Task: estimate the HSE06+D3 result for HOF (space group P212121) (at 1 GPa).
Answer: mean atomic volume 9.3 Å^3/atom

Q: What does DFT-r2SCAN give for Cd6Zn2Se5Te3 (space group P3m1)?
A: The mean atomic volume is 29.6 Å^3/atom.

Task: estimate the DFT-r2SCAN result for Cd2SnGeP4 (space group I-4) (+1.2% biaxial strain in the (100) plane).
Answer: mean atomic volume 24.2 Å^3/atom

Task: estimate the DFT-HSE06 result for In2MnMgF6 (space group Fm-3m).
Answer: mean atomic volume 14.6 Å^3/atom